First-principles data

BiCu(CO3)2 (Pna21) by r2SCAN+rVV10 -> density 5.24 g/cm³, energy above competing phases 61 meV/atom, cohesive energy 5.18 eV/atom
calcite-type FeBO3 (R-3c) by r2SCAN+U -> density 4.23 g/cm³, energy above competing phases -20 meV/atom [measured: density = 4.28 g/cm³ (trigonal, 298 K, X-ray density)]